Calculated properties

Compound; Symmetry; System; Theory; Computed energy gap [eV]; measured
HgIn; R-3m; -2.4% biaxial strain in the (0001) plane; PBEsol; 0.0; unstrained HgIn (R-3m): band gap 0 eV (a metal, no gap)